Formula & Symmetry & Theory & DOS near EF (about ±0.4 eV) [states/eV per atom] \\
\hline
ReWZr2S8 & P3m1, trigonal & r2SCAN-L & 0.365 \\